Computed values

- oxygen interstitial near the heterointerface of an amorphous Al2O3 film on amorphous InGaZn4O7, 0.7 Å into the amorphous Al2O3 from interface 1, bonded to 1 Al + 3 Zn at charge +1, bonded to 1 Al + 1 Ga + 1 Zn at charge -2: TASK (remark: one site in one model; the glass itself may hold the carrier; the defect moves or rebonds away from this site; not converged with the cell's size; the same calculation in HSE06 missed its lab check) transition level above valence band of amorphous InGaZn4O7 (0/-2) 0.17 eV
- carbon on the oxygen site near the interface of a-HfO2 on a-InGaZn4O7, depth in a-HfO2 = 0.2 Å, relative to interface 1: HSE06 (remark: one site in one model; includes a wider rearrangement of the stack; an unsure charge correction; its depth differs with its charge; this method missed its lab check) transition level above valence band of amorphous InGaZn4O7 (+6/+4) 2.26 eV